Ti2Ru4IrAl3 [P4mm] by r²SCAN+rVV10 -> formation energy -0.87 eV/atom